formula & symmetry & functional & remark & energy relative to the ordered Fm$\bar{3}$m structure [meV atom⁻¹] \\
\hline
ScCu2Zn & Pm-3m & OFR2 & doubtful: it includes the strain energy of another functional's geometry & 58.37 \\